| formula | symmetry | case | method | remark | result |
|---|---|---|---|---|---|
| Co8InSiAl6 | Fmmm | FM spin arrangement | mBEEF | - | density of states within about 0.4 eV of the Fermi level 0.409 states/eV per atom; spin polarisation near the Fermi level 44.56 %; largest spin moment on one atom 0.627 μB |
| TaV2Mo3 | I4/mmm | on the lattice of TaNb2Mo3 | optB88-vdW | - | density of states within about 0.4 eV of the Fermi level 0.954 states/eV per atom |
| Al7Ni3Pt2Co2 | P4/mmm | under biaxial strain of +2% in the (001) plane | PBEsol | - | density of states within about 0.4 eV of the Fermi level 0.465 states/eV per atom; spin polarisation near the Fermi level 4.69 %; largest spin moment on one atom 0.385 μB; mean in-plane stress, positive in tension 1.483 GPa |
| RuZrSi | P21/m | - | r2SCAN | - | density of states within about 0.4 eV of the Fermi level 0.554 states/eV per atom; energy relative to the P-62m structure 61.91 meV/atom |
| Ag2ScO4 | I41/a | ε = +1.5% along [001], all other strain components zero | v2-sregTM | doubtful: the average over energy may be far from the value at the Fermi level itself, and can even change the other way | density of states within about 0.4 eV of the Fermi level 0.518 states/eV per atom |
| Al2Cu6Ni3Ir | P3m1 | - | BEEF-vdW | - | density of states within about 0.4 eV of the Fermi level 0.567 states/eV per atom |
| ZrPtGe | Pnma | - | HSE06 | - | density of states within about 0.4 eV of the Fermi level 0.141 states/eV per atom |
| Ru4PtNi | Cm | Cm order with 50% unlike pairs | HSE06 | - | density of states within about 0.4 eV of the Fermi level 0.817 states/eV per atom |
| Al3Cu5Pt4 | P3m1 | - | HSE06 | - | density of states within about 0.4 eV of the Fermi level 0.264 states/eV per atom |
| Ni12Fe3Mn | P4/mmm | - | r2SCAN | - | density of states within about 0.4 eV of the Fermi level 0.547 states/eV per atom; spin polarisation near the Fermi level -46.93 %; largest spin moment on one atom 3.661 μB |
| TaNb2Ni2Al7 | Cm | +3% uniaxial strain along [010] | r2SCAN | - | density of states within about 0.4 eV of the Fermi level 0.583 states/eV per atom; energy relative to the unstrained cell 9.825 meV/atom; uniaxial stress, positive in tension 6.987 GPa |
| Ge7Si4C3 | R3m | - | GFN1-xTB (tight binding) | - | density of states within about 0.4 eV of the Fermi level 0.144 states/eV per atom |